Computed values

[RPBE on r2SCAN geometries] RuTi (Pm-3m, #221), vacancy-mediated migration of Y, initial Y substitution on the Ru sublattice with an Ru vacancy, most stable pair places Y on a Ti site, chemical-potential bounds set by the pure elements or zero vacancy formation energy, no other compounds considered (remark: the same calculation in r2SCAN missed its lab check; a structure wasn't relaxed in its final electronic state; may not be converged with the cell's size; an upper bound; diffusion in real samples may be far faster): diffusion activation energy at the equilibrium vacancy concentration under Ru-rich conditions = 5.57 eV, diffusion activation energy at the equilibrium vacancy concentration under Ti-rich conditions = 4.08 eV